Calculated properties

NbSnO₄ (P2/c) was studied in HSEsol, where its calculated VBM–CBM gap equals 0.0 eV. Within GW (G0W0 from PBE), ordered Sc₀.₅In₀.₂₅Al₀.₂₅N (P2/m) is found to have a calculated VBM–CBM gap of 2.5 eV.